DFT results

With r²SCAN, we obtain for intermetallic TaNbIrPt (Pmmm, No. 47) a V_zz at the Ta nucleus of -2.22 ×10²¹ V/m², a Ta quadrupolar asymmetry parameter η_Q of 0.76, a magnitude of the Ta quadrupole coupling constant of 170 MHz, a highest ν_NQR(Ta) of 34.2 MHz and a Nb quadrupolar asymmetry parameter η_Q of 0.32. Calculations on intermetallic BaIrZn2In (P4/mmm, No. 123) with r²SCAN yield a magnitude of the Ir quadrupole coupling constant of 100 MHz and a highest ν_NQR(Ir) of 50.0 MHz.